Calculations on W4La2SiGe3C2 in I4mm (uniaxial strain ∥ [110]: +0.8%) with DFT-LDA yield a theoretical band gap of 0.00 eV.
With PBEsol+D3, we obtain for NaSe in P-62m a theoretical band gap of 0.00 eV.
Calculations on LuF3 in Pm-3m (initialized in Pm-3m symmetry) with TASK yield a theoretical band gap of 9.41 eV.
With HISS, we obtain for AlInZnS4 in I-4 (constrained to the ZnGaAlS4 lattice) a theoretical band gap of 4.04 eV.
Calculations on ZnIrLa in P-6m2 (uniaxial strain ∥ [1-100]: +2.4%) with HSEsol yield a theoretical band gap of 0.00 eV.
Calculations on LaSc3GaN5 in R3m (on the lattice of YSc3GaN5) with hybrid DFT (HSE06) yield a theoretical band gap of 0.70 eV.
With DFT (PBEsol), we obtain for ZrHf2Se5S in Cm a theoretical band gap of 0.32 eV.
With hybrid DFT (HSE06), we obtain for Ga4Al2P3As3 in P-4m2 a theoretical band gap of 1.94 eV.